Simulation summary

We ran r2SCAN shifted to the HSE06 gap on TaTiYO$_6$ (P2$_1$/c, no. 14) and found that its onset of direct absorption at 1 per μm is 5.41 eV, its calculated onset above band gap is 0.22 eV, its onset of direct absorption at 10 per μm is 5.55 eV, its direct absorption at 589 nm is 0.00 per μm and its efficiency of an ideal solar cell 0.5 μm thick by direct absorption is 0.0 %.
When C$_{11}$H$_8$Br$_2$ (P-1, no. 2) is calculated with r2SCAN+rVV10, the energy above hull is 139 meV/atom, the cohesive energy is 5.07 eV/atom and the density is 2.12 g/cm³.
When GdI$_3$·9H$_2$O (Pmmn, no. 59) is calculated with r2SCAN+rVV10 shifted to the HSE06 gap, the refractive index at 589 nm (along a) is 1.65, the refractive index at 589 nm (along b) is 1.68 and the refractive index at 589 nm (along c) is 1.67.
When WSnSrO$_6$ (P-31c, no. 163) is calculated with r2SCAN, the field gradient Vzz (Sr) is -0.86 ×10²¹ V/m², the field gradient's asymmetry (Sr) is 0.00, the quadrupole coupling size (Sr) is 6.31 MHz, the highest NQR line (Sr) is 1.05 MHz, the field gradient Vzz (Sn) is 2.26 ×10²¹ V/m² and the field gradient's asymmetry (Sn) is 0.00.